First-principles data

With MACE-MPA-0 (machine-learned potential), we obtain for Hf3Zr4Sn (space group Pmm2) (remark: without LO-TO splitting) a highest-frequency Γ mode without LO–TO splitting of 123 cm⁻¹. With hybrid DFT (HSE06), we obtain for a sheet of hafnium tin selenide HfSn2Se6 a theoretical electronic band gap of 1.10 eV.